Computed values

Q: What does transition-state theory on HSE06-D3(BJ)//r2SCAN+rVV10 give for the reaction O-H* + Mo(PhEt)2 → O-Mo(PhEt)(PhEt·H)* (Mo(PhEt)2 = bis(ethylbenzene)molybdenum) on methylated amorphous SiO2 as a model for SiOCH, with 2.8 Si–CH3 nm⁻² and 1.4 OH nm⁻² (1.45 nm² surface unit cell, gas-phase pressure of 10 Pa) (remark: r2SCAN+rVV10 missed its lab check on sticking probabilities; a lower path may exist; one patch of a glass that a learned potential made; the product can fall back, so it assumes a further step that takes 1 s; the saddle may be that of another motion; the slab may have a lower form)?
A: The log10 of the net rate per site in s⁻¹, ignoring competing reactions (150 °C) is -10.9, the log10 of the net rate per site in s⁻¹, ignoring competing reactions (250 °C) is -11.8, the log10 of the net rate per site in s⁻¹, ignoring competing reactions (350 °C) is -12.4 and the log10 of the net rate per site in s⁻¹, ignoring competing reactions (450 °C) is -12.8.

Q: What does transition-state theory on optB88-vdW//r2SCAN+rVV10 give for the reaction [CH3O3S]* + HfCl4 → Cl* + [CH3O3S]HfCl3 at a full inhibitor layer of methanesulfonic acid (bound by MeSO3H + NH2* → CH3SO3* + NH3; 3.4 per nm²), less one molecule per cell, on amorphous Si3N4 film surface with NH2 and NH site densities of 4.3 and 4.3 nm⁻², respectively (1.16 nm² surface unit cell, gas-phase pressure of 10 Pa) (remark: not checked against measurements; its edge-sharing tetrahedra may be unusually reactive; one patch of a glass that a learned potential made; the slab has a lower form; with estimated vibrations)?
A: The log10 of the net rate per site in s⁻¹, ignoring competing reactions (150 °C) is -12.2, the log10 of the net rate per site in s⁻¹, ignoring competing reactions (250 °C) is -9.1 and the log10 of the net rate per site in s⁻¹, ignoring competing reactions (350 °C) is -7.8.

Task: estimate the transition-state theory on optB88-vdW//r2SCAN+rVV10 result for the reaction MoO2Cl2 → MoO2Cl* + Cl* at a full inhibitor layer of 3-hexyne (bound by hexyne → C6H9* + ½ H2; 3.2 per nm²), less one molecule per cell, on bare Ru(0001) (1.57 nm² cell, gas at 10 Pa) (remark: not checked against measurements; from a constrained structure, not a true saddle; the top may be a constrained point on the way into the layer; with estimated vibrations).
Answer: log10 of the net rate per site in s⁻¹, ignoring competing reactions (250 °C) 2.9, log10 of the net rate per site in s⁻¹, ignoring competing reactions (400 °C) 2.1 and log10 of the net rate per site in s⁻¹, ignoring competing reactions (550 °C) -0.4